Simulation summary

1. tetragonal As2 Ba1 O1 Ti2 (space group P4/mmm), substitutional lanthanum on the barium site, substitution level 1/4: PBEsol mean density of states in a window of roughly ±0.4 eV centred on E$_{F}$ 0.635 states/eV per atom
2. trigonal C1 Ge2 Si3 (space group P3m1): PBE mean density of states in a window of roughly ±0.4 eV centred on E$_{F}$ 0.144 states/eV per atom
3. orthorhombic Mo1 Si4 W1 (space group Cmmm): PBEsol mean density of states in a window of roughly ±0.4 eV centred on E$_{F}$ 0.125 states/eV per atom
4. TiSe2, Bi substituting for Ti in a sheet, 25% Bi: PBEsol+SOC (remark: doubtful) mean density of states in a window of roughly ±0.4 eV centred on E$_{F}$ 0.368 states/eV per atom
5. monoclinic Nb1 Si12 Ta2 Ti2 V1 (space group C2): rSCAN mean density of states in a window of roughly ±0.4 eV centred on E$_{F}$ 0.276 states/eV per atom
6. orthorhombic C1 Ge1 Si4 (space group Imm2): PBE mean density of states in a window of roughly ±0.4 eV centred on E$_{F}$ 0.058 states/eV per atom
7. rhombohedral C5 Hf8 (space group R-3m): TPSS mean density of states in a window of roughly ±0.4 eV centred on E$_{F}$ 0.405 states/eV per atom